Calculated properties

| Crystal | Symmetry | Method | Enthalpy of formation [eV per atom] |
|---|---|---|---|
| Cs4MgCr3Br12 | Im-3 | r2SCAN | -1.6 |